orthorhombic BaSc$_2$S$_4$ in Cmcm, no. 63
functional: r²SCAN+rVV10
volume: 22.6 Å^3/atom